Computed values

Np3YK4S8 (R-3m) / HSE06 / calculated band gap Eg: 1.45 eV